Calculated properties

At the hybrid DFT (HSE06) level, NaCaScF6 (P-3, no. 147) shows a calculated band gap of 8.68 eV.
At the r2SCAN+U+rVV10 level, NiInCl3 (P6_3/mmc, no. 194) shows a largest atomic moment of 1.65 μB, a magnetisation of 0.00 T and a lead of parallel spins over the best other order of -9 meV per magnetic atom.
At the r2SCAN+D4 level, As2P12Se6 (P1, no. 1) shows a formation energy of -0.03 eV per atom.
Experiment gives MnCr2O4 (Fd-3m) a density of 4.97 g/cm³ (cubic, 293 K). At the r2SCAN+rVV10 level, MnCr2O4 (Fd-3m, no. 227) shows a density of 5.01 g/cm³, an energy above competing phases of -42 meV/atom and a cohesive energy of 5.59 eV/atom.
At the DFT (PBEsol) level, LaMgZn2 (Cmcm, no. 63) shows a formation energy of -0.25 eV per atom.
According to DFT (PBE), Zr6RuTe2 (P-62m, no. 189) has a formation energy of -0.59 eV per atom.
According to r2SCAN+U, NaBeTiCl7 (P-1, no. 2) (no spin) has a density of 1.86 g/cm³.
According to DFT (PBE), Ga2SeS (R3m) has a volume of 27.0 Å³ per atom.